formula; symmetry; case; theory; remark; result
Ba4Zn2In; R-3m; (0001) surface, 9.3 Å film; r2SCAN; -; near-Fermi-level density of states (DOS, window half-width ≈ 0.2 eV) 0.858 states/eV per atom
TaTi2Si6; No. 21; (0 0 1) face, d_slab = 19.6 Å; HSE06; -; near-Fermi-level density of states (DOS, window half-width ≈ 0.2 eV) 0.321 states/eV per atom
MoVTa; No. 129; (1 0 0) face, d_slab = 6.2 Å; PBEsol; -; near-Fermi-level density of states (DOS, window half-width ≈ 0.2 eV) 1.057 states/eV per atom
PtCo2Ir; No. 166; (11-20) face, d_slab = 6.6 Å; r2SCAN; -; "near-Fermi-level density of states (DOS, window half-width ≈ 0.2 eV) 0.735 states/eV per atom; electron spin polarization in an energy window around EF -43.48 %; largest local spin magnetic moment μ_spin 2.218 Bohr magnetons"
Ga5Co6Ge; No. 65; (0 1 0) face, d_slab = 6.0 Å; HSE06; -; "near-Fermi-level density of states (DOS, window half-width ≈ 0.2 eV) 0.232 states/eV per atom; electron spin polarization in an energy window around EF -29.87 %; largest local spin magnetic moment μ_spin 1.761 Bohr magnetons"
Ru2CuAl6; C2/m; (100) surface, 8.4 Å film; r2SCAN; -; near-Fermi-level density of states (DOS, window half-width ≈ 0.2 eV) 0.334 states/eV per atom
Al7Ta6; No. 166; (10-11) face, d_slab = 4.4 Å; PBEsol; -; near-Fermi-level density of states (DOS, window half-width ≈ 0.2 eV) 0.756 states/eV per atom
Ni2SrSi; No. 59; (1 0 0) face, d_slab = 7.9 Å; SG4; doubtful; near-Fermi-level density of states (DOS, window half-width ≈ 0.2 eV) 0.536 states/eV per atom